Simulation summary

Q: What does HSE06+D3(BJ) give for HNiS2 (Pmn21)?
A: The calculated bandgap energy is 0.00 eV.